Computed values

We ran optB88-vdW on Mn2Se3 in R-3 and found that its density of states within about 0.4 eV of the Fermi level is 0.747 states/eV per atom, its spin polarisation near the Fermi level is -26.48 % and its largest spin moment on one atom is 2.815 μB.
When lautite (CuAsS) in Pnma is calculated with vdW-DF3-opt2, the density of states within about 0.4 eV of the Fermi level is 0.103 states/eV per atom.
We ran PBEsol on a Cl atom occupying a B lattice site (ClB) (9-fold site) in Ti3B4 in C2/m (1/20 substitution) and found that its density of states within about 0.4 eV of the Fermi level is 0.333 states/eV per atom.
When an Au atom occupying a Ge lattice site (AuGe) in Ti5Ge3 in P63/mcm (1/12 substitution) is calculated with r2SCAN+SOC, the density of states within about 0.4 eV of the Fermi level is 0.710 states/eV per atom.
When Co substituting for Ni in Zr4FeNi in I422 (1 in 4) is calculated with r2SCAN+rVV10, the density of states within about 0.4 eV of the Fermi level is 1.003 states/eV per atom.
When CuTeSe in P213 is calculated with vdW-DF, the density of states within about 0.4 eV of the Fermi level is 0.688 states/eV per atom.
When a neutral Ti vacancy (VTi) in TiMo5Pt2 in P-4m2 (32 atoms/cell) is calculated with PBEsol, the density of states within about 0.4 eV of the Fermi level is 0.991 states/eV per atom.
We ran r²SCAN on GdRu3B2 in P6/mmm and found that its density of states within about 0.4 eV of the Fermi level is 0.622 states/eV per atom, its spin polarisation near the Fermi level is 15.83 % and its largest spin moment on one atom is 6.867 μB.
We ran WC on a neutral Ga interstitial (Ga_{i}) in Ag14GaGe in Amm2 (32 atoms/cell) and found that its density of states within about 0.4 eV of the Fermi level is 0.255 states/eV per atom.
When a neutral Zr vacancy (VZr) in Zr4CoNi in I422 (24 atoms/cell) is calculated with r²SCAN, the density of states within about 0.4 eV of the Fermi level is 1.119 states/eV per atom.
When Ta5Nb2C7 in R-3m is calculated with rev-vdW-DF2, the density of states within about 0.4 eV of the Fermi level is 0.328 states/eV per atom.
We ran MS-B86bl on TiPtSe3Te in P3m1 and found that its density of states within about 0.4 eV of the Fermi level is 0.416 states/eV per atom.
When Co3NiAl4 in P4/mmm is calculated with r²SCAN, the density of states within about 0.4 eV of the Fermi level is 0.362 states/eV per atom, the spin polarisation near the Fermi level is 20.33 % and the largest spin moment on one atom is 0.566 μB.
We ran PBEsol on V6MnRu in Amm2 and found that its density of states within about 0.4 eV of the Fermi level is 0.864 states/eV per atom.
We ran rev-vdW-DF2 on a neutral N-on-C antisite (next to 6 Ti) in HfTi2C2N in P3m1 (54-atom cell) and found that its density of states within about 0.4 eV of the Fermi level is 0.236 states/eV per atom.
We ran PBEsol on Hf substituting for Sc (site 2 of 3) in LaSc3Zn4 in P4/mmm (1 in 12) and found that its density of states within about 0.4 eV of the Fermi level is 0.923 states/eV per atom.
When a Mo atom occupying a Nb lattice site (MoNb) in NbAu2 in P6/mmm (1/9 substitution) is calculated with HSE06, the density of states within about 0.4 eV of the Fermi level is 0.297 states/eV per atom.
When Ti3TaNb2GeSi2 in Amm2 is calculated with PBEsol, the density of states within about 0.4 eV of the Fermi level is 0.775 states/eV per atom, the shear modulus (Hill average) is 90.23 GPa, the Young's modulus (Hill average) is 232.1 GPa, the highest zone-centre vibration of the computed cell is 422.9 cm⁻¹, the energy of mixing from Ti3Nb3GeSi2 and Ti3Ta3GeSi2 in the P-62m structure is -0.204 meV/atom and the Poisson's ratio (Hill average) is 0.286.
When a P atom occupying an As lattice site (PAs) (site 3 of 3) in La2Cu3AuAs4 in C222 (1/12 substitution) is calculated with PBEsol, the density of states within about 0.4 eV of the Fermi level is 0.240 states/eV per atom.
When a Zn atom occupying an Al lattice site (ZnAl) (next to 3 Ga, 2 Ge and 5 W) in W3GaAl3Ge2 in C2 (1/9 substitution) is calculated with HSE06, the density of states within about 0.4 eV of the Fermi level is 0.222 states/eV per atom.
When a Sc atom occupying a Ta lattice site (ScTa) in TaIrSi in Pnma (1/8 substitution) is calculated with r2SCAN+rVV10, the density of states within about 0.4 eV of the Fermi level is 0.350 states/eV per atom.
We ran optB88-vdW on Ti3Ag2 in I4/mmm and found that its density of states within about 0.4 eV of the Fermi level is 1.126 states/eV per atom.
When NiRh3Al8 in Pm-3m is calculated with PBEsol, the density of states within about 0.4 eV of the Fermi level is 0.452 states/eV per atom, the highest zone-centre vibration of the computed cell is 343.7 cm⁻¹ and the energy of mixing from RhAl2 and NiAl2 in the Fm-3m structure is 6.139 meV/atom.
We ran v2-sregTM on Cu3Au-type PtNi3 and found that its density of states within about 0.4 eV of the Fermi level is 1.274 states/eV per atom, its spin polarisation near the Fermi level is -61.74 % and its largest spin moment on one atom is 0.775 μB.
We ran PBEsol on a neutral Sc-on-Ru antisite defect (ScRu) in Sc3RuAl2 in P4/mmm (24 atoms/cell) and found that its density of states within about 0.4 eV of the Fermi level is 0.592 states/eV per atom.
We ran PBEsol on Sn substituting for Mn (next to 6 Te and 1 Ti) in Mn2TiCrTe6 in R3 (1 in 8) and found that its density of states within about 0.4 eV of the Fermi level is 0.657 states/eV per atom, its spin polarisation near the Fermi level is 1.36 %, its net spin moment of the cell is 6.153 μB and its largest spin moment on one atom is 3.481 μB.
When Mn2Fe2PdNi in Amm2 is calculated with PBEsol (remark: doubtful), the density of states within about 0.4 eV of the Fermi level is 1.178 states/eV per atom, the spin polarisation near the Fermi level is -8.26 % and the largest spin moment on one atom is 2.300 μB.
We ran HSE06 on AgIn6Bi in P4/mmm and found that its density of states within about 0.4 eV of the Fermi level is 0.372 states/eV per atom.
We ran revTPSS on ZnHgBa4Cu2O8 in I4/mmm and found that its density of states within about 0.4 eV of the Fermi level is 0.098 states/eV per atom.
We ran PBEsol on Sr3MgN in Pm-3m and found that its density of states within about 0.4 eV of the Fermi level is 0.812 states/eV per atom.
We ran PBEsol on a neutral Ga vacancy (VGa) (site 2 of 2) in In5Ga3Te8 in I4/mmm (32 atoms/cell) and found that its density of states within about 0.4 eV of the Fermi level is 0.371 states/eV per atom.
We ran HSE06 on a neutral Al-on-Cu antisite defect (AlCu) in AgCuAl6 in Fm-3m (32 atoms/cell) and found that its density of states within about 0.4 eV of the Fermi level is 0.344 states/eV per atom.